| Compound | Space group | Case | Theory | Remark | Result |
|---|---|---|---|---|---|
| Si2CO6 | C2 | B substituting for C, 25% B | LAK | - | net spin moment of the cell 1 μB; largest spin moment on one atom 0.218 μB |
| TaNbCo4 | F-43m | Ni substituting for Co, 1 in 16 | PBEsol | doubtful | net spin moment of the cell 0.549 μB |
| triclinic Si5Ge7N16 | P1 | C dopant on a N site (site 10 of 16), 1 out of 16 | AM05 | - | net spin moment of the cell 0.998 μB; largest spin moment on one atom 0.371 μB |
| w-BN | P6_3mc | C dopant on a N site, C doping level: 4.17% | PBEsol0 | doubtful | net spin moment of the cell 0.495 μB; largest spin moment on one atom 0.090 μB |
| Li4BaSe2I2 | P4/mmm | Bi substituting for Se, 1 in 8 | PBEsol | - | net spin moment of the cell 1 μB; largest spin moment on one atom 0.823 μB |
| monoclinic indium yttrium aluminum nitride In2YAlN4 | Pm | Cd dopant on an Y site, 1 out of 4 | PBEsol | - | net spin moment of the cell 0.932 μB; largest spin moment on one atom 0.142 μB |
| tetragonal K2BrI | P4/mmm | Te dopant on an I site, 1 out of 8 | revPBE+D3(BJ) | - | net spin moment of the cell 1 μB; largest spin moment on one atom 0.783 μB |
| hexagonal tungsten molybdenum selenide WMoSe4 | P-6m2 | neutral interstitial H, 24-atom supercell | LDA | doubtful | net spin moment of the cell 0.023 μB; largest spin moment on one atom 0.004 μB |
| trigonal scandium gallium nitride Sc5GaN6 | P-3m1 | neutral Sc-site vacancy (site 3 of 3), 48-atom supercell | r2SCAN | doubtful: the moment doesn't fit the electron count, so bands are partly filled on this k-mesh | net spin moment of the cell 2.241 μB; largest spin moment on one atom 0.261 μB |
| BaNCSCl | P21/m | As substituting for C, 12.5% As | PBE | - | net spin moment of the cell 1 μB; largest spin moment on one atom 0.201 μB |
| monoclinic GeSi9 | Cm | neutral Si-site vacancy (site 9 of 9), 30-atom supercell | PBE | - | net spin moment of the cell 0.001 μB; largest spin moment on one atom 0.000 μB |
| monoclinic copper chromium oxide CuCrO2 | C2/m | Mn dopant on a Cr site, 1 out of 8 | PBEsol | - | net spin moment of the cell 1 μB |
| monoclinic La2Cl3Br3 | Pm | Se dopant on a Cl site (next to 4 Br, 4 Cl and 3 La), Se doping level: 16.7% | PBEsol | - | net spin moment of the cell 1 μB; largest spin moment on one atom 0.447 μB |
| trigonal CdSiMoO6 | P312 | neutral O-site vacancy, 27-atom supercell | PBEsol | - | net spin moment of the cell 2 μB; largest spin moment on one atom 0.698 μB |
| rhombohedral gallium aluminum nitride Ga3Al2N5 | R3m | neutral Al-site vacancy (site 2 of 2), 40-atom supercell | LDA | doubtful: the moment doesn't fit the electron count, so bands are partly filled on this k-mesh | net spin moment of the cell 1.876 μB; largest spin moment on one atom 0.634 μB |
| tetragonal TiBaO3 | - | neutral Ti-site vacancy, 40-atom supercell | PBEsol | - | net spin moment of the cell 3.944 μB; largest spin moment on one atom 0.469 μB |